ferroelectric Pca2_1 Hf0.5Zr0.5O2(001) film sandwiched between Nb-terminated NbN(111) electrodes under short-circuit conditions, 8 cation planes thick, ordered alloy, rock-salt NbN strained to fit the film, abrupt single-domain model, polarization counted from cubic fluorite, polarized from bottom to top, with one O moved from the film's outermost layer into the electrode at the top interface, one per 79 Å², neutral cell / PBEsol on r2SCAN+rVV10 geometries (remark: the same calculation in r2SCAN+rVV10 missed its lab check; an electrode reconstructed; includes a change in the film far from the defect) / total-energy change for uptake of that oxygen atom by the electrode: 2.28 eV
polar orthorhombic ZrO2(001) thin film (space group Pca2_1) with cobalt-terminated CoSi2(001) top and bottom electrodes shorted together, 8 cation planes thick, fluorite-type CoSi2 strained to fit the film, abrupt single-domain model, polarization counted from cubic fluorite, polarized from bottom to top, with one O moved from the film's outermost layer into the electrode at the bottom interface, one per 53 Å², neutral cell / RPBE on r2SCAN+rVV10 geometries (remark: the same calculation in r2SCAN+rVV10 missed its lab check) / total-energy change for uptake of that oxygen atom by the electrode: 2.76 eV